Computed values

[PBEsol] Ge3Sn (P21/m), (010) facet, 4.1 Å film with H-terminated surfaces: distance between the film's outermost nuclei other than H = 2.221 Å, shortest distance between two atoms other than H = 2.429 Å